slab model of the orthorhombic Pbcn ZrO2 (101) surface (free-standing, 5 cation layers), indexed on a 5.0 × 5.6 × 5.2 Å cell, bare by r²SCAN+rVV10 (remark: not checked against measurements; the Pbcn crystal isn't quite a minimum; the film left that phase as it relaxed, and what it became depends on the search) → average bond length in cation layer 1 from the surface with the higher vacuum level 2.112 Å, average bond length in cation layer 2 from the surface with the higher vacuum level 2.125 Å, average bond length in cation layer 3 from the surface with the higher vacuum level 2.164 Å, average bond length in cation layer 4 from the surface with the higher vacuum level 2.188 Å, average bond length in cation layer 5 from the surface with the higher vacuum level 2.123 Å